| formula | symmetry | system | measured | method | remark | surface energy [J/m²] |
|---|---|---|---|---|---|---|
| Y<sub>3</sub>Ag<sub>2</sub>Al<sub>7</sub> | No. 166 | (0001) surface plane | - | DFT (r2SCAN) | - | 1.25 |
| ordered Ta<sub>0.5</sub>Nb<sub>0.5</sub>B | No. 31 | (120) surface plane | - | DFT (r2SCAN) | - | 3.19 |
| TiO(NO3)2 | Cmc21 | (110) surface | - | r2SCAN+U+rVV10 | - | 0.16 |
| SrLaZnTaO<sub>6</sub> | No. 7 | (010) surface plane | - | DFT (r2SCAN) | - | 1.11 |
| HfPt<sub>2</sub> | No. 139 | (001) surface plane | - | DFT (r2SCAN) | - | 1.77 |
| Mo<sub>6</sub>C<sub>5</sub> | No. 194 | (10-12) surface plane | - | DFT (r2SCAN) | - | 3.26 |
| AcO | No. 164 | (01-12) surface plane | - | r2SCAN+rVV10 | - | 0.87 |
| Ta<sub>6</sub>Ni<sub>16</sub>Ge<sub>3</sub>As<sub>4</sub> | No. 139 | (101) surface plane, no spin | - | DFT (r2SCAN) | - | 1.65 |
| Mg<sub>5</sub>PtV<sub>12</sub>O<sub>36</sub> | No. 12 | (20-1) surface plane | - | DFT (r2SCAN) | - | 0.72 |
| Ba<sub>2</sub>InBi<sub>2</sub>F | No. 19 | (001) surface plane | - | r2SCAN+rVV10 | - | 0.65 |
| Zr<sub>6</sub>Pd<sub>16</sub>Zn<sub>7</sub> | No. 225 | (210) surface plane | - | DFT (r2SCAN) | - | 1.60 |
| Cu<sub>2</sub>Au<sub>2</sub>O<sub>3</sub> | No. 141 | (213) surface plane | - | DFT (r2SCAN) | may be polar | 1.00 |
| IrPd<sub>3</sub>Sb<sub>4</sub> | No. 164 | (01-11) surface plane | - | DFT (r2SCAN) | - | 0.87 |
| CsAgZrTe<sub>2</sub>S | No. 11 | (10-1) surface plane | - | r2SCAN+rVV10 | - | 0.39 |
| Li<sub>4</sub>ZnTeO<sub>6</sub> | No. 5 | (22-1) surface plane | - | DFT (r2SCAN) | - | 0.98 |
| Ba2PtH4 | I4/mmm | (103) surface | - | r2SCAN+rVV10 | - | 0.56 |
| La<sub>2</sub>SnO | No. 14 | (10-2) surface plane | - | DFT (r2SCAN) | - | 0.69 |
| Hf<sub>3</sub>Ta<sub>2</sub>Si<sub>3</sub>B | No. 193 | (21-30) surface plane | - | DFT (r2SCAN) | - | 2.41 |
| NiPtSi<sub>2</sub> | No. 31 | (120) surface plane, no spin | - | DFT (r2SCAN) | - | 1.53 |
| Sc2Ta3Hg2C4 | R-3m | (0001) surface | - | DFT (r2SCAN) | - | 0.70 |
| MgHf<sub>2</sub>TiN<sub>4</sub> | No. 123 | (001) surface plane | - | DFT (r2SCAN) | - | 1.57 |
| alpha-CaF<sub>2</sub> | - | (110) surface plane | CaF2 (Fm-3m): surface energy 0.45 J/m² (experimental) | DFT (r2SCAN) | - | 0.66 |
| Pt<sub>8</sub>Al | No. 65 | (191) surface plane | - | DFT (r2SCAN) | - | 1.68 |
| TiCr<sub>2</sub> | No. 139 | (110) surface plane | - | DFT (r2SCAN) | - | 2.19 |